DFT results

According to DFT (LDA), In2ScAl2N5 in R3m, No. 160 has a mean electron effective mass of 0.22 electron masses. At the DFT (LDA) level, Ba2TiSnO6 in Fm-3m, No. 225 (at 6 GPa) shows a theoretical band gap of 3.20 eV. At the rVV10 level, CoAgAl2 in P4/mmm, No. 123 shows a volume of 14.3 Å³ per atom. At the HSE06@PBE level, alpha-quartz-type gallium orthoarsenate in P3_121, No. 152 (-0.8% biaxial strain in the (10-10) plane) shows a theoretical band gap of 5.14 eV. According to DFT-PBE, Co3NiAl4 in Im-3m has a net magnetic moment of 0.12 μB per atom. According to DFT-PBE, KLaTi2O6 in Fm-3m has a theoretical smallest direct gap of 1.743 eV. According to DFT-PBEsol, Ge3SnO8 in C2/m, No. 12 has a volume of 10.1 Å³ per atom. According to AM05, rutile niobium dioxide has a theoretical band gap of 0.00 eV. Experiment gives NbO2 (I41/a) a band gap of 0.88 eV. At the DFT-r2SCAN level, rubidium tetrafluoroferrate(III) in P4/mmm, No. 123 (+1% biaxial strain in the (001) plane) shows a lattice constant a of 3.921 Å, a lattice constant c of 6.378 Å, a density of 3.679 g/cm³, a mean distance to the nearest neighbour of 2.104 Å, a shortest distance from Rb to its first shell of neighbours of 3.067 Å and a longest distance from Rb to its first shell of neighbours of 3.067 Å. At the DFT-PBEsol level, Ga6AlP3As4 in R3m (+3% uniaxial strain along [11-20]) shows a mean transverse strain of -0.699 %. According to GW (G₀W₀@PBEsol), MgO in P42/mnm (-1% uniaxial strain along [001]) has a theoretical band gap of 5.68 eV. Experiment gives unstrained MgO (rock-salt, Fm-3m) a band gap of 7.8 eV (approximate). At the DFT-PBE level, LiRu2CuO6 in R32, No. 155 shows a density of 6.020 g/cm³, a mean distance to the nearest neighbour of 1.915 Å, a lattice constant a of 5.133 Å, a lattice constant c of 13.37 Å and a mean distance from the Ru site to its 6 nearest neighbours of 1.968 Å.